Computed values

Task: estimate the HSE12 result for a Sb-on-Ca substitution (SbCa) in RbCaH₂F (space group P4/mmm, tetragonal) (substitution level 1/6).
Answer: calculated energy gap between occupied and unoccupied states 1.619 eV, total magnetic moment per cell 1 μ_B and highest spin moment of any atom 0.372 μ_B